Simulation summary

LaScNi2Sn2 (P-3m1), +0.75% shear strain between [11-20] and [0001] by HISS => calculated band gap E$_g$ 0.00 eV
Sr$_2$H$_4$SeS$_3$ (No. 8) by rVV10 => ΔH$_f$ -0.97 eV/atom